DFT results

At the ωB97M-V without VV10//ωB97X-D3(BJ) level, gaseous CF3CH=CHF (name: (E)-1,3,3,3-tetrafluoropropene) shows a molecular dipole moment of 1.17 D and an orientationally averaged static electronic polarizability of 6.21 Å³.
According to ωB97M-V//ωB97X-D3(BJ), the gas-phase dissociative electron attachment e⁻ + AlH(SH) → AlH + SH⁻ (remark: not checked against measurements) has an Eth (thermochemical, 0 K) of 0.22 eV.